DFT results

Crystal & Symmetry & System & Functional & Remark & Total energy with respect to the P$\bar{4}$3m-ordered phase [meV/atom] \\
\hline
CrAg3Te4 & Ima2 & - & mBEEF & doubtful: it includes the strain energy of another functional's geometry & 53.40 \\
ZnHg$_{3}$S$_{4}$ & Amm2 & Ima2 order & HSEsol & doubtful: it includes the strain energy of another functional's geometry & 10.87 \\
ScB$_{3}$N$_{4}$ & Amm2 & Ima2 order & HSE06 hybrid DFT & doubtful: a label or description may not fit the structure that was computed & -224.7 \\
NbAu$_{3}$Te$_{4}$ & P$\bar{4}$2m & - & DFT (PBEsol) & - & 179.0 \\
HfAg$_{3}$NaS$_{4}$ & P$\bar{4}$2m & - & DFT (PBEsol) & - & 157.0 \\